Calculated properties

We ran PW91 on the (10-10) surface of PbS (space group P63mc) (3.6 Å film) and found that its VBM depth below vacuum is 4.3 eV. When PbS (Fm-3m) is measured, the ionisation energy is 5 eV (photoemission threshold).